First-principles data

tetragonal Al1 Au4 In2 Sr2 (space group I4/mmm, No. 139) by r²SCAN => Au–Al nearest-neighbor distance 2.54 angstrom, In–Al nearest-neighbor distance 2.85 angstrom, Sr–Au nearest-neighbor distance 3.32 angstrom
orthorhombic Li3 Mo1 O4 (space group Pmmn, No. 59) by r2SCAN+U => conduction-band effective mass 1.70 m_0
FePt2 (space group P-62m) by r²SCAN => d(log moment)/d(log volume) 0.26, B 231 GPa
Mg2Ag3Ga4 (space group C2/m) by r²SCAN => Ag 4d partial density of states at the Fermi level per eV per Ag atom 0.060, Ga 4s partial density of states at the Fermi level per eV per Ga atom 0.089, Ga 4p partial density of states at the Fermi level per eV per Ga atom 0.35
tetragonal C1 Cd1 Co1 Y2 (space group P4/mmm, No. 123) by r²SCAN => C 2p orbital occupancy per atom 3.4, C 2p-band center vs. E_F (occupied states) -3.44 eV
orthorhombic La1 Pd1 Rh1 (space group Imma, No. 74) by r²SCAN => width of the hyperbolic region 0.00 eV, mean ε2 over 800–2500 nm (interband only, no Drude term) 38
rhombohedral In1 La2 Rh3 (space group R-3m, No. 166) by r²SCAN => unscreened Drude plasma frequency ħω_p 3.52 eV, lowest of the three principal unscreened plasma energies 3.35 eV, lowest plasmon energy 11.89 eV, plasmonic quality factor −ε_1/ε_2 at 633 nm 0.04, solar absorptance α_s (opaque) 43 %, visible transmittance T_vis at a film thickness of 10 nm 23 %
orthorhombic Hf1 Ni1 Si1 (space group Pnma, No. 62) by r²SCAN (remark: metallic, and in good metals electrons carry most of the heat) => B/G 1.60, P-wave velocity V_P 5.76 km s⁻¹, speed of sound (transverse waves) 3.36 km s⁻¹, Debye velocity 3.73 km s⁻¹, characteristic Debye temperature Θ 456 K, κ_ph,min 1.2 W/m-K